{"formula": "Bi2Te3-type In2Te3", "case": "uniaxial strain ε = +4.5% along [11-20]", "xc": "DFT-LDA", "remark": "doubtful: the result may owe much to the strain of another method's geometry", "density of states within about 0.2 eV of the Fermi level [states/eV per atom]": 0.326}
{"formula": "Sn3SiGe4", "sg": "Cm", "case": "at a pressure of 1 GPa", "xc": "SCAN", "density of states within about 0.2 eV of the Fermi level [states/eV per atom]": 0.085}
{"formula": "Si3C2Ge", "sg": "I-4m2", "case": "(100) biaxial strain, ε∥ = +3%, ε⊥ = 0", "xc": "N12", "density of states within about 0.2 eV of the Fermi level [states/eV per atom]": 0.191, "energy relative to the unstrained cell [meV/atom]": 25.07, "mean in-plane stress, positive in tension [GPa]": 9.539}
{"formula": "Zr2SSeTe2", "sg": "P3m1", "xc": "r2SCAN+D3(BJ)", "density of states within about 0.2 eV of the Fermi level [states/eV per atom]": 0.378}